At the DFT-LDA level, HfP2 (space group P6/mmm) shows a calculated band gap of 0.0 eV.